Q: What does DFT (r2SCAN) give for ScMoO4 in P-1?
A: The ρ is 4.95 g/cc and the cohesive energy per atom is 6.31 eV per atom.

Task: estimate the r²SCAN+rVV10 result for PrCdPO in R-3m.
Answer: cell volume per atom 19.8 A^3/atom